Simulation summary

According to PBE, SrMg₂P₂ (P3̄m1, trigonal) has a formation energy of -0.99 eV per atom.
According to r2SCAN+rVV10, Ba₂CdS₃ (Cmc2₁, orthorhombic) has a formation energy of -1.87 eV per atom.
At the r2SCAN+rVV10 level, TiOsAs (P4/nmm, tetragonal) shows a formation energy of -0.48 eV per atom.
According to r2SCAN, Co5Pt (R32) has a formation energy of -0.03 eV per atom.
According to r2SCAN, Gd₂IrAu₃Ga₄ (P4̄m2, tetragonal) has a formation energy of -0.67 eV per atom.
According to PBE, Mg₂In₅Bi (P4/mmm, tetragonal) has a formation energy of -0.03 eV per atom.
At the r2SCAN level, Ti₂Hg₂C (P6₃/mmc, hexagonal) shows a formation energy of -0.53 eV per atom.
At the r2SCAN level, EuNb₄O₆ (P4/mmm, tetragonal) shows a formation energy of -2.62 eV per atom.
At the vdW-DF3-opt2 level, TaTcO₄Cl₄ (Cmm2, orthorhombic) (NSP calculation) shows a formation energy of -1.60 eV per atom.
At the r2SCAN+rVV10 level, Rb₂PbCrBr₆ (P1̄, triclinic) shows a formation energy of -1.43 eV per atom.
According to PBE, Tl₂MnCl₆ (Fm3̄m, cubic) has a formation energy of -1.03 eV per atom.
At the r2SCAN+rVV10 level, RbRh₂As₂ (I4/mmm, tetragonal) shows a formation energy of -0.69 eV per atom.